DFT results

At the optB88-vdW//rev-vdW-DF2 level, the elementary step acac* + NH$_{3}$* -> Hacac* + NH$_{2}$* on the Mo(321) surface (Hacac: acetylacetone (enol), acac: acetylacetonate) (remark: not checked against measurements) shows a ΔE$_{rxn}$ (species adsorbed separately) of -0.08 eV.
According to rev-vdW-DF2//r2SCAN+rVV10, the reaction C5H14NSi* + H2 → SiMe3(NMe2) + H* at a full inhibitor layer of (dimethylamino)trimethylsilane (bound by SiMe3(NMe2) → SiC5H14N* + ½ H2; 1.9 per nm²) on bare ruthenium(0001) (1.57 nm² periodic slab model) (remark: r2SCAN+rVV10 missed its lab check on layers' densities and losses) has an adsorbed-product state energy with respect to the isolated reactants of -0.47 eV, a ΔE, separated reactants → separated products of 0.45 eV and a product desorption energy of 0.92 eV.